First-principles data

We ran r²SCAN on hexagonal BaZnGe (P-6m2) and found that its formation energy is -0.59 eV/atom.
When cubic NaZr₃Pd₂N (Fd-3m) is calculated with GGA-PBEsol, the formation energy is -0.73 eV/atom.
When orthorhombic RhAg₃ (Cmmm) (no spin) is calculated with r²SCAN, the formation energy is 0.17 eV/atom.
We ran r²SCAN on FeNi2Pd3 (Cmmm) and found that its formation energy is -0.07 eV/atom.
We ran r2SCAN+rVV10 on orthorhombic CsRbTe₃ (Cmc2₁) and found that its formation energy is -0.89 eV/atom.
When monoclinic Sr₄Nb₄O₁₃(O₂) (P2₁) (no spin) is calculated with r²SCAN, the formation energy is -3.02 eV/atom.
We ran HSE on orthorhombic La₃TaO₇ (Pnma) and found that its formation energy is -3.49 eV/atom.
When orthorhombic YZrRe₂Os₂ (Cmc2₁) is calculated with r²SCAN, the formation energy is -0.36 eV/atom.
When tetragonal Ni₅Ir₁₀Au₃ (P4/mmm) is calculated with r²SCAN, the formation energy is 0.04 eV/atom.
When trigonal Sb (P-3m1) is calculated with r2SCAN+D4, the formation energy is 0.06 eV/atom. Experiment gives Sb (amorphous, IV explosive) a formation enthalpy of 2.54 kcal/mol (298 K).
We ran r²SCAN on double perovskite Ba₂DyTaO₆ (I4/m) and found that its formation energy is -3.49 eV/atom.
When monoclinic CsTa₂V₄Sb₆ (C2/m) is calculated with r2SCAN+rVV10, the formation energy is -0.31 eV/atom.
When monoclinic Bi₅NiPd₁₀Te₇ (Cm) is calculated with r²SCAN, the formation energy is -0.32 eV/atom.
When rock-salt YSe is calculated with r²SCAN, the formation energy is -2.00 eV/atom.
When Sr6ZnFe2WO14 (C2) is calculated with r2SCAN+U, the formation energy is -2.58 eV/atom.
We ran r2SCAN+rVV10 on tetragonal Na₂Pd₅SiI₂Br₂ (I4/mmm) and found that its formation energy is -0.76 eV/atom.
When rhombohedral LiBeVO₄ (R3) is calculated with r²SCAN, the formation energy is -2.67 eV/atom.
We ran r2SCAN+rVV10 on orthorhombic Nb₂WO₈ (Pmmn) and found that its formation energy is -2.69 eV/atom.
We ran r²SCAN on triclinic Cs₄Ga₄TeSe₇ (P1) and found that its formation energy is -1.12 eV/atom.
We ran r²SCAN on monoclinic SrCu₂ThS₄ (C2/m) and found that its formation energy is -1.52 eV/atom.
When trigonal KTl₃V₂O₇ (P3) is calculated with r²SCAN, the formation energy is -2.04 eV/atom.
When orthorhombic Gd₂O₃ (Cmce) is calculated with r²SCAN, the formation energy is -3.62 eV/atom. In the lab, Gd2O3 (phase not stated) shows a formation enthalpy of -1816 kJ/mol, or -3.7635 eV/atom (from heat of combustion of Gd metal, per Gd atom).
When hexagonal W₂Mo₂C₃ (P6₃/mmc) is calculated with r²SCAN, the formation energy is -0.07 eV/atom.
We ran HSE on monoclinic Zn₃Al₄O₉ (C2/c) and found that its formation energy is -2.39 eV/atom.